DFT results

| crystal | symmetry | system | method | remark | result |
|---|---|---|---|---|---|
| zinc(II) oxide | - | antimony on the zinc site (Sb_{Zn}), charge +1 | DFT (r2SCAN) | - | avg. Bader charge (2 Zn sites, 3.5 Å from defect center) 1.27 e |
| clean (110) surface of tungsten | - | reaction C4H12NSi* + H2O → C4H13NOSi + H* at a full inhibitor layer of bis(dimethylamino)dimethylsilane (bound by SiMe2(NMe2)2 → SiC4H12N* + C2H6N*; 1.3 per nm²), 1.48 nm² cell, gas at 10 Pa | transition-state theory on rev-vdW-DF2//r2SCAN+rVV10 | r2SCAN+rVV10 missed its lab check on layers' densities and losses; the loss may only thin the layer | log10(r_net / s⁻¹) per site at 150 °C, competing reactions neglected -2.1; log10(r_net / s⁻¹) per site at 250 °C, competing reactions neglected 1.3; log10(r_net / s⁻¹) per site at 350 °C, competing reactions neglected 1.4; log10(r_net / s⁻¹) per site at 450 °C, competing reactions neglected 1.3 |
| the reaction MoF6* → MoF5* + F* on Si-terminated tetragonal MoSi2(112) precovered with 7.3 H per nm² | - | 1.24 nm² cell | rev-vdW-DF2 | this method missed its lab check on clean surfaces' barriers; the surface itself rearranges; the layer rearranges into a higher form than its reference, and a lower one may exist; the saddle is mainly another motion than the bond's breaking | ETS relative to the gas-phase reactant -1.73 eV |
| the gas-phase dissociative electron attachment e⁻ + BBr → B⁻ + Br | - | - | ωB97M-V//ωB97X-D3(BJ) | not checked against measurements | 0 K thermochemical threshold energy 4.05 eV |
| aqueous cleavage of the Si-P bond of SiH2(OH)-PH2 (a cluster model of phosphorus-doped silicon) by HF2⁻ | - | 3 further explicit waters, etchant at 1 mol/L, associative path | r2SCAN-D4/SMD//B3LYP-D4 | this method missed its lab check; no saddle was found, so a constrained structure stands in for it | Gibbs energy of activation Δ‡G for TS1 measured from the isolated reactants (formation of the Si-F bond, 25 °C) 43.3 kJ mol⁻¹ |
| SiO2 on Si(111) | - | Si atom (bonded to 3 O at 1.62 to 1.66 Å and 1 Si at 2.55 Å; 1.4 Å from the defect's centre; 5.1 Å into the amorphous SiO2 from the interface) at an O vacancy (charge 0; 3.8 Å into the amorphous SiO2 from the interface) in a stack | PBEsol ΔSCF on HSE06 geometries | atoms' shifts narrowly missed their lab check; one small model of the interface; the frozen core made Si's shifts 12% too large in test molecules; includes this model's interface dipole | Si 2p BE shift (zero at the mean line inside defect-free Si) 3.11 eV; silicon 2p chemical shift excluding final-state screening, referred to the average photoemission line inside the Si without the defect 1.48 eV; final-state shift ΔEFS(Si 2p) from the mean line inside defect-free Si 1.63 eV |
| the reaction Al(CH3)F2* → Al(CH3)F* + F* on Al/Co-terminated CoAl(110) | - | - | RPBE//rev-vdW-DF2 | this method puts whole depositions too far uphill | reaction energy for separately adsorbed reactants and products 0.60 eV |
| B20 CoSi | P213 | B on Si's site | DFT (PBEsol) | not checked against measurements | lowest eigenvalue of the elastic dipole tensor (positive for lattice expansion) -9.7 eV; intermediate principal elastic dipole component (sign convention: positive = expansive) -6.1 eV; largest eigenvalue of the defect force-dipole tensor (positive when the defect expands the lattice) -6.1 eV |